DFT results

Crystal, Space group, Theory, Result
C28H24Cu2N6O12, "P-1, triclinic", r2SCAN+rVV10, H–O nearest-neighbor distance 0.99 angstrom; H–C nearest-neighbor distance 1.08 angstrom; N–O nearest-neighbor distance 1.24 angstrom; C–O nearest-neighbor distance 1.25 angstrom; N–C nearest-neighbor distance 1.32 angstrom; shortest C–C bond length 1.36 angstrom
AlRhTh, "P-62m, hexagonal", r2SCAN meta-GGA, Rh–Al nearest-neighbor distance 2.64 angstrom; Th–Rh nearest-neighbor distance 2.99 angstrom
Ba2MgPtO6, Fm-3m, r2SCAN meta-GGA, Pt–O nearest-neighbor distance 1.96 angstrom; Mg–O nearest-neighbor distance 2.09 angstrom; Ba–O nearest-neighbor distance 2.86 angstrom
Zr5Sc12Y, "C2/m, monoclinic", r2SCAN meta-GGA, Sc–Zr nearest-neighbor distance 3.18 angstrom; shortest Sc–Sc bond length 3.25 angstrom; Y–Zr nearest-neighbor distance 3.28 angstrom
Ga2AuNi2, "P4/mbm, tetragonal", r2SCAN meta-GGA, Ni–Ga nearest-neighbor distance 2.46 angstrom; Au–Ga nearest-neighbor distance 2.65 angstrom
Al3Pt4NiY2, "P-4m2, tetragonal", r2SCAN meta-GGA, Pt–Al nearest-neighbor distance 2.44 angstrom; Ni–Pt nearest-neighbor distance 2.54 angstrom; Y–Pt nearest-neighbor distance 3.06 angstrom
RuCoKCl6, "C2, monoclinic", r2SCAN+U+rVV10, Ru–Cl nearest-neighbor distance 2.34 angstrom; Co–Cl nearest-neighbor distance 2.42 angstrom; K–Cl nearest-neighbor distance 3.06 angstrom
Zr2ScP3, "Pnma, orthorhombic", r2SCAN meta-GGA, Sc–P nearest-neighbor distance 2.63 angstrom; Zr–P nearest-neighbor distance 2.64 angstrom
TlCs5F6, "C2/m, monoclinic", r2SCAN meta-GGA, Tl–F nearest-neighbor distance 2.85 angstrom; Cs–F nearest-neighbor distance 2.95 angstrom
CuPd3Ca2As4, "P-4m2, tetragonal", r2SCAN meta-GGA, Pd–As nearest-neighbor distance 2.45 angstrom; Cu–As nearest-neighbor distance 2.54 angstrom; Ca–As nearest-neighbor distance 3.23 angstrom
Ru2TiY, "P4/mmm, tetragonal", r2SCAN meta-GGA, Ti–Ru nearest-neighbor distance 2.68 angstrom; Y–Ru nearest-neighbor distance 2.93 angstrom
Ga2CoSe4, "P-3m1, trigonal", r2SCAN+rVV10, Ga–Se nearest-neighbor distance 2.36 angstrom; Co–Se nearest-neighbor distance 2.47 angstrom
In4NbMg2, "I4/mmm, tetragonal", r2SCAN meta-GGA, Mg–In nearest-neighbor distance 3.02 angstrom; Nb–In nearest-neighbor distance 3.02 angstrom
AgRuAs, "P4/nmm, tetragonal", r2SCAN meta-GGA, Ru–As nearest-neighbor distance 2.44 angstrom; Ag–As nearest-neighbor distance 2.58 angstrom
IrPtCa2N2, "Pmmm, orthorhombic", r2SCAN meta-GGA, Ir–N nearest-neighbor distance 1.86 angstrom; Pt–N nearest-neighbor distance 1.89 angstrom; Ca–N nearest-neighbor distance 2.59 angstrom
Ga2Zn7Ag3, "P2/m, monoclinic", r2SCAN meta-GGA, Zn–Ga nearest-neighbor distance 2.53 angstrom; shortest Zn–Zn bond length 2.57 angstrom; Ag–Zn nearest-neighbor distance 2.64 angstrom; shortest Ag–Ag bond length 2.79 angstrom